crystal & space group & case & method & result \\
\hline
CsCrTe2 & R-3m & - & PBEsol & K$_{0}$ 36 GPa \\
double perovskite Ba$_{2}$NiOsO$_{6}$ & - & La incorporated on the Ba sublattice, 1 of 8 replaced & HSE06 & total magnetization of the cell 17 μ_B; maximum spin magnetic moment on a single atom 1.757 μ_B; electron spin polarization in an energy window around E$_{F}$ 99.99 % \\
PtAg2Cu3 & Pmmm & Zn substituting for Ag, 1 in 12 & r2SCAN & N(E) within ~0.4 eV of E$_{F}$ 0.309 states/eV per atom \\
Ba$_{2}$Ta$_{2}$O$_{7}$ & Cmcm & K incorporated on the Ba sublattice (12-fold site), 1 of 8 replaced & HSE06 & calculated energy gap between occupied and unoccupied states 0.000 eV \\